Calculated properties

According to PET-OMAD-S+D3(BJ) (machine-learned potential), In3GaSe4 [P3m1] (-2% biaxial strain in the (0001) plane) has a volume per atom of 26 Å³/atom.
At the GW (G0W0 from LDA) level, Ga2AlAs3 [P3m1] shows a theoretical direct band gap of 1.449 eV.